Simulation summary

At the harmonic transition-state theory on r²SCAN+rVV10//rev-vdW-DF2 level, the reaction Ti(CH3CH(CH3)O)3(CH3C(CH3)O)* → Ti(CH3CH(CH3)O)3* + CH3C(CH3)O* on Si-terminated C54-TiSi2(111) (remark: the same calculation in rev-vdW-DF2 missed its lab check on barriers) shows a decadic logarithm of the forward rate coefficient in s⁻¹ at 200 °C of 4.7, a decadic logarithm of the forward rate coefficient in s⁻¹ at 300 °C of 6.2, a decadic logarithm of the forward rate coefficient in s⁻¹ at 400 °C of 7.3 and a log10 of the backward rate constant in site⁻¹ s⁻¹ at 300 °C and unit coverages of 2.6.
According to harmonic transition-state theory on optB88-vdW//rev-vdW-DF2, the Cl-transfer step from adsorbed SiCl3CH3 to the Cu(111) surface, SiCl3CH3* → SiCl2CH3* + Cl* (remark: the same calculation in rev-vdW-DF2 missed its lab check on barriers) has a decadic logarithm of the forward rate coefficient in s⁻¹ at 200 °C of 3.2, a decadic logarithm of the forward rate coefficient in s⁻¹ at 300 °C of 4.9, a decadic logarithm of the forward rate coefficient in s⁻¹ at 400 °C of 6.0, a log10 of the backward rate constant in site⁻¹ s⁻¹ at 300 °C and unit coverages of 1.0 and a log10 of the reactive sticking probability at 300 °C of -6.9.
At the harmonic transition-state theory on RPBE//rev-vdW-DF2 level, the reaction Ru(dmbd)(CO)3* → Ru(dmbd)(CO)2* + CO* on Ru(0001) precovered with 5.0 O per nm² (1.59 nm² cell, dmbd: 2,3-dimethylbutadiene) (remark: may be too fast, as any rise to the separated fragments isn't counted) shows a decadic logarithm of the forward rate coefficient in s⁻¹ at 200 °C of 13.0, a decadic logarithm of the forward rate coefficient in s⁻¹ at 300 °C of 13.0, a decadic logarithm of the forward rate coefficient in s⁻¹ at 400 °C of 13.0 and a log10 of the reactive uptake coefficient at 300 °C, excluding site blocking by the layer of -5.8.
According to harmonic transition-state theory on rev-vdW-DF2, CH3CH2I* → CH2CH2I* + H* on Mo(110) already carrying 2.7 × 10¹⁴ CH2CHCH2/cm² (1.12 nm² cell) (remark: this method missed its lab check on clean surfaces' barriers; the barrier may be too high, as the path starts above the reactants' lowest state; the saddle is mainly another motion than the bond's breaking; further bonds break past the saddle) has a decadic logarithm of the forward rate coefficient in s⁻¹ at 200 °C of 9.2, a decadic logarithm of the forward rate coefficient in s⁻¹ at 300 °C of 9.7, a decadic logarithm of the forward rate coefficient in s⁻¹ at 400 °C of 10.1 and a log10 of the backward rate constant in site⁻¹ s⁻¹ at 300 °C and unit coverages of 10.3.
At the harmonic transition-state theory on optB88-vdW//rev-vdW-DF2 level, the reaction (Cp)* → CHCHCHCHCH* on Si-terminated CoSi2(111) (remark: the same calculation in rev-vdW-DF2 missed its lab check on barriers) shows a decadic logarithm of the forward rate coefficient in s⁻¹ at 200 °C of 3.5, a decadic logarithm of the forward rate coefficient in s⁻¹ at 300 °C of 5.1, a decadic logarithm of the forward rate coefficient in s⁻¹ at 400 °C of 6.2 and a common logarithm of the rate constant of the back reaction in s⁻¹ at 300 °C of 4.4.
At the harmonic transition-state theory on rev-vdW-DF2 level, scission of a ring bond in cyclo[C(CH3)(O)CHCHCHCH]*, yielding CH3C(O)CHCHCHCH*, on Rh(111) (remark: this method missed its lab check on barriers) shows a decadic logarithm of the forward rate coefficient in s⁻¹ at 200 °C of 6.5, a decadic logarithm of the forward rate coefficient in s⁻¹ at 300 °C of 7.7, a decadic logarithm of the forward rate coefficient in s⁻¹ at 400 °C of 8.6 and a common logarithm of the rate constant of the back reaction in s⁻¹ at 300 °C of 3.6.
According to harmonic transition-state theory on rev-vdW-DF2, the splitting of AlH(CH3)2I* into AlH(CH3)I* and CH3* on the Al3Ta(110) surface with aluminum as the outermost layer (remark: this method missed its lab check on barriers) has a decadic logarithm of the forward rate coefficient in s⁻¹ at 200 °C of 4.6, a decadic logarithm of the forward rate coefficient in s⁻¹ at 300 °C of 5.9, a decadic logarithm of the forward rate coefficient in s⁻¹ at 400 °C of 6.7 and a log10 of the backward rate constant in site⁻¹ s⁻¹ at 300 °C and unit coverages of 2.2.
According to harmonic transition-state theory on optB88-vdW//rev-vdW-DF2, the surface reaction CH2N* → HCN* + H* on the Si-terminated MnP-type RhSi(011) surface (axes b < a < c) (remark: the same calculation in rev-vdW-DF2 missed its lab check on barriers) has a decadic logarithm of the forward rate coefficient in s⁻¹ at 200 °C of 2.6, a decadic logarithm of the forward rate coefficient in s⁻¹ at 300 °C of 4.2, a decadic logarithm of the forward rate coefficient in s⁻¹ at 400 °C of 5.4 and a log10 of the backward rate constant in site⁻¹ s⁻¹ at 300 °C and unit coverages of 7.6.